First-principles data

We ran ωB97M-V//r2SCAN+rVV10 on the reaction InCl3* + en(g) → InCl3(en)* (en = ethylenediamine) at a top In atom (originally bonded to 5 O) on bare (111) facet of bixbyite-structured In2O3 (surface unit cell of 1.78 nm²) (remark: not checked against measurements; a state may be metastable; the last uptake includes an O atom's return to its site) and found that its reaction energy ΔE for taking up the ligand is -2.21 eV.
When the reaction Al* + F* + Sn(acac)2(g) → Al(acac)* + SnF(acac)(g) at a top Al atom (originally bonded to 2 O and 2 F) on am-Al2O3 with 7.2 F per nm² of surface (surface unit cell of 1.11 nm²) is calculated with r2SCAN+rVV10 (remark: not checked against measurements; one patch of a glass that a learned potential made; the surface is metastable, as it has a lower form), the reaction energy ΔE for taking up the ligand is -0.94 eV.
We ran RPBE//r2SCAN+rVV10 on the reaction Ni* + Cl* + CH4(g) → Ni(CH3)* + HCl(g) at the added Ni atom (originally bonded to 4 Cl) on NiCl2 (10-14) with one NiCl2 unit added (surface unit cell of 1.44 nm²) (remark: not checked against measurements; another spin state is close in energy; its electronic state is in doubt) and found that its reaction energy ΔE for taking up the ligand is 1.07 eV.
We ran rev-vdW-DF2//r2SCAN+rVV10 on the reaction InBr2* + F* + SiBr4(g) → InBr3* + SiFBr3(g) at a top In atom (originally bonded to 6 F) on InF3 surface with (01-12) orientation (surface unit cell of 1.17 nm²) (remark: not checked against measurements; a state may be metastable) and found that its reaction energy ΔE for taking up the ligand is -0.51 eV.
We ran RPBE//r2SCAN+rVV10 on the reaction Hf* + Cl* + iPrOH(g) → Hf(OiPr)* + HCl(g) at a top Hf atom (originally bonded to 4 O and 3 Cl) on Cl-covered monoclinic HfO2(-111), 9.2 Cl atoms/nm² (surface unit cell of 1.31 nm²) (remark: not checked against measurements; a state may be metastable; includes the strain of a crowded layer; may include a rearrangement of the surface) and found that its reaction energy ΔE for taking up the ligand is -1.94 eV.
We ran RPBE//r2SCAN+rVV10 on the reaction Zr(hfac)2* + F* + Hhfac(g) → Zr(hfac)3* + HF(g) at the added Zr atom (originally bonded to 6 F) on β-ZrF4(100) slab with one ZrF4 unit added (surface unit cell of 1.54 nm²) (remark: not checked against measurements; crowded by its periodic images) and found that its reaction energy ΔE for taking up the ligand is 1.26 eV.
We ran ωB97M-V//r2SCAN+rVV10 on the reaction Ti(acac)2* + Hacac(g) → Ti(acac)3* + H* (on O) at a top Ti atom (originally bonded to 5 O) on bare rutile TiO2(110) (1.15 nm² cell) (remark: not checked against measurements; a state may be metastable; crowded by its periodic images; sensitive to the slab's thickness) and found that its reaction energy ΔE for taking up the ligand is -1.47 eV.
We ran r2SCAN+rVV10 on the reaction AlCl2* + F* + HCl(g) → AlCl3* + HF(g) at the added Al atom (originally bonded to 5 F) on α-AlF3(01-12) with one added AlF3 unit (1.92 nm² cell) (remark: not checked against measurements; a state may be metastable) and found that its reaction energy ΔE for taking up the ligand is 0.53 eV.
When the reaction Zr(PMe3)* + PMe3(g) → Zr(PMe3)2* at a top Zr atom (originally bonded to 6 F) on β-ZrF4 (-111) facet (surface unit cell of 1.80 nm²) is calculated with HSE06-D3(BJ)//r2SCAN+rVV10 (remark: not checked against measurements; a state may be metastable), the reaction energy ΔE for taking up the ligand is -0.67 eV.
When the reaction Si* + F* + C2H6(g) → Si(C2H5)* + HF(g) at a top Si atom (originally bonded to 3 O and 1 F) on am-SiO2 with 4.1 F per nm² of surface (surface unit cell of 1.45 nm²) is calculated with HSE06-D3(BJ)//r2SCAN+rVV10 (remark: not checked against measurements; one patch of a glass that a learned potential made), the reaction energy ΔE for taking up the ligand is 1.30 eV.
When the reaction Hf(OCH3)3* + CH3OH(g) → Hf(OCH3)4* + H* (on O) at a top Hf atom (originally bonded to 6 O) on clean m-HfO2(-111) (surface unit cell of 1.31 nm²) is calculated with r2SCAN+rVV10 (remark: not checked against measurements; a state may be metastable), the reaction energy ΔE for taking up the ligand is -0.93 eV.
When the reaction Mg* + Cl* + C2H6(g) → Mg(C2H5)* + HCl(g) at a top Mg atom (originally bonded to 5 Cl) on MgCl2 surface with (10-14) orientation (surface unit cell of 1.56 nm²) is calculated with r2SCAN+rVV10 (remark: not checked against measurements), the reaction energy ΔE for taking up the ligand is 2.93 eV.
We ran r2SCAN+rVV10 on the reaction Zn* + F* + Zn(C2H5)2(g) → Zn(C2H5)* + ZnF(C2H5)(g) at a top Zn atom (originally bonded to 5 F) on ZnF2 surface with (110) orientation (surface unit cell of 1.65 nm²) (remark: not checked against measurements; a state may be metastable) and found that its reaction energy ΔE for taking up the ligand is 0.82 eV.
We ran ωB97M-V//r2SCAN+rVV10 on the reaction Hf* + F* + H(Me2amd)(g) → Hf(Me2amd)* + HF(g) (Me2amd = N,N'-dimethylacetamidinate) at a top Hf atom (originally bonded to 6 F) on HfF4 surface with (100) orientation (surface unit cell of 1.52 nm²) (remark: not checked against measurements) and found that its reaction energy ΔE for taking up the ligand is -0.57 eV.
We ran ωB97M-V//r2SCAN+rVV10 on the reaction GaCl* + F* + SiCl4(g) → GaCl2* + SiFCl3(g) at a top Ga atom (originally bonded to 5 F) on fivefold-coordinated site on GaF3(01-12) (surface unit cell of 2.01 nm²) (remark: not checked against measurements; a state may be metastable) and found that its reaction energy ΔE for taking up the ligand is -0.28 eV.
When the reaction Li* + F* + Al(CH3)3(g) → Li(CH3)* + AlF(CH3)2(g) at a top Li atom (originally bonded to 5 F) on LiF surface with (100) orientation (surface unit cell of 1.18 nm²) is calculated with RPBE//r2SCAN+rVV10 (remark: not checked against measurements), the reaction energy ΔE for taking up the ligand is 1.56 eV.